Simulation summary

| formula | space group | functional | remark | formation energy [eV/atom] |
|---|---|---|---|---|
| Sc3Hf2ZrIr6 | No. 12 | r2SCAN+SOC | doubtful: it includes the strain energy of another functional's geometry | -1.04 |
| Cd2Mg3S3Se2 | R3m | PET-MAD-S 1.6 (machine-learned potential) | - | -1.28 |